First-principles data

LuAgCdSe$_3$ [#44]
functional: r²SCAN+rVV10
formation energy per atom: -1.09 eV atom⁻¹

chalcopyrite CdSiAs$_2$
functional: DFT-HSE06
formation energy per atom: -0.19 eV atom⁻¹
observed: formation enthalpy = -74.5 kJ/mol

ordered PdCd$_{0.5}$Zn$_{0.5}$ [#65]
functional: DFT-r2SCAN
formation energy per atom: -0.48 eV atom⁻¹

BaPt$_2$Ga$_2$ [#14]
functional: DFT-r2SCAN
formation energy per atom: -0.92 eV atom⁻¹

KSc$_2$Cu$_3$P$_4$ [#156]
functional: r²SCAN+rVV10
formation energy per atom: -0.76 eV atom⁻¹

KLiSe [P4/nmm]
functional: r²SCAN+rVV10
formation energy per atom: -1.42 eV atom⁻¹

NiSi$_4$ [#166]
functional: DFT-r2SCAN
formation energy per atom: -0.16 eV atom⁻¹

TiO(SeO$_3$) [#14]
functional: r²SCAN+rVV10
formation energy per atom: -2.04 eV atom⁻¹

Li$_2$CuCoO$_4$ [#166]
functional: r²SCAN+U
formation energy per atom: -1.51 eV atom⁻¹

Li$_3$YN$_2$ [#164]
functional: DFT-r2SCAN
formation energy per atom: -0.90 eV atom⁻¹

KAg(CN)$_2$ [#163]
functional: DFT-HSE06
formation energy per atom: -0.01 eV atom⁻¹
observed: formation enthalpy = -16.3 kJ/mol (298.15 K)

V$_4$WRu$_3$ [#229]
functional: r²SCAN+rVV10
formation energy per atom: -0.28 eV atom⁻¹

GeBr$_4$ [#217]
functional: r²SCAN+rVV10
formation energy per atom: -0.63 eV atom⁻¹

CsHgBi [#63]
functional: r²SCAN+rVV10
formation energy per atom: -0.32 eV atom⁻¹

Th$_2$Pd$_3$Ge$_4$ [#63]
functional: DFT-r2SCAN
formation energy per atom: -0.79 eV atom⁻¹

LaPS4 [Pnnm]
functional: r²SCAN+rVV10
formation energy per atom: -1.30 eV atom⁻¹